According to DFT-PBEsol, ordered Bi2Se0.5S2.5 in P21/m has a mean separation ⟨d⟩ between selenium and its 3 closest neighbors of 2.844 angstrom and a mean separation ⟨d⟩ between sulfur and its 3 closest neighbors of 2.794 angstrom. At the DFT-PBEsol level, Sb2SeSI2 in Pmn21 shows a mean separation ⟨d⟩ between selenium and its 3 closest neighbors of 2.742 angstrom. At the rev-vdW-DF2 level, W3MoS5TeSe2 in Pm shows a mean separation ⟨d⟩ between selenium and its 3 closest neighbors of 2.547 angstrom and a mean separation ⟨d⟩ between tellurium and its 3 closest neighbors of 2.718 angstrom. According to rev-vdW-DF2, ordered GeS0.5Te0.25Se0.25 in Cm has a mean separation ⟨d⟩ between selenium and its 3 closest neighbors of 2.604 angstrom and a mean separation ⟨d⟩ between tellurium and its 3 closest neighbors of 2.768 angstrom.